Simulation summary

Crystal & Space group & Theory & Density ρ [g/cc] & Decomposition energy (negative if stable) [meV/atom] & Cohesive energy E$_{c}$ [eV per atom] \\
\hline
BaMnTaN3 & C2/c & DFT-r2SCAN & 7.83 & -2 & 5.71 \\